Calculated properties

compound	symmetry	system	method	remark	result
gallium iodate	P6_3	point defect N_O, Wyckoff site 6c, atomic coordinates 0.13, 0.55, 0.79	r2SCAN with HSE06 band edges	further charges may be stable	(+3/+2) charge transition level above the VBM 0.92 eV; (+3/+2) charge transition level below the CBM 3.99 eV; (+2/0) charge transition level above the VBM 1.23 eV; (+2/0) charge transition level below the CBM 3.68 eV; (0/-1) charge transition level above the VBM 2.19 eV; (0/-1) charge transition level below the CBM 2.71 eV
In2S3	I41/amd	N on S's site, site 16h at 0 0.01 0.75	hybrid DFT (HSE06)	-	(+3/+2) charge transition level above the VBM 0.74 eV; (+3/+2) charge transition level below the CBM 1.12 eV